## TiCoPtGa, slab model of the (100) surface, ca. 10 Å thick
HISS results
theoretical E_gap: 0.00 eV

## TiW2Mo4Al in R-3m, neutral Ti vacancy, 32-atom cell
DFT-HSE06 results
density of states within about 0.4 eV of the Fermi energy: 0.682 states/eV per atom

## spinel CdIn2O4 in Fd-3m
DFT-HSE06 results
theoretical largest eigenvalue gap in the neighborhood of the Fermi level: 2.527 eV
theoretical energy separation between the highest filled and lowest empty states: 2.527 eV

## SrMg₂O₃ in Immm, (100)-oriented surface, 5.0-Å-thick slab
HISS+SOC results
VBM depth below vacuum: 5.43 eV

## AuInTe2 in P21, As substituting for Te (4-fold site), 1 in 16
DFT-PBEsol results
substitution energy: 0.62 eV

## LiBa2CuP2 in P-6m2, (11-20) surface, 6.4 Å film
DFT-HSE06 results
electron affinity (EA): 2.09 eV

## Co₄GaSe₈ in F4̄3m
DFT-PBEsol results
remark: without LO-TO splitting
maximum zone-center phonon frequency (no LO-TO splitting): 292 1/cm

## Mg2TiO4 in Pbam, V substituting for Ti, 1 in 4
r2SCAN0 results
theoretical energy separation between the highest filled and lowest empty states: 4.309 eV
net magnetic moment of the simulation cell (spin only): 1 Bohr magnetons
largest local magnetic moment (spin contribution): 0.981 Bohr magnetons

## hexagonal BaFeO₃, Cd substitutional on Fe (Cd(Fe)) (site 2 of 2), sublattice concentration 1/6
optB88-vdW results
density of states within about 0.4 eV of the Fermi energy: 0.282 states/eV per atom
spin polarization near EF: -34.26 %
net magnetic moment of the simulation cell (spin only): 17.2 Bohr magnetons
largest local magnetic moment (spin contribution): 3.614 Bohr magnetons

## Ir₄PbGe₃ in Pm
DFT-r2SCAN results
average distance d_avg from Ge to the 6 nearest atoms: 2.567 Å
average distance d_avg from Pb to the 6 nearest atoms: 2.745 Å

## FePt₂Au in R3̄m
DFT-PBEsol results
longitudinal sound speed in the polycrystalline material: 4.149 km/s
speed of sound (shear waves, polycrystal): 1.904 km/s
Debye temperature from elastic constants: 260.1 K

## Ni6Cu3Sn2Sb in P-3m1, (10-10) surface, 7.2 Å film
DFT-HSE06 results
remark: doubtful: it includes the strain energy of another functional's geometry
surface energy per unit area: 1.51 J/m2